Simulation summary

AlTeAt (space group Pnma), (010) surface by DFT (r2SCAN) → surface energy σ 0.04 J m⁻²